DFT results

With mBEEF, we obtain for NbO$_{8}$Sr$_{3}$Ta (space group R3m, no. 160) a CBM effective mass of 0.47 m_e.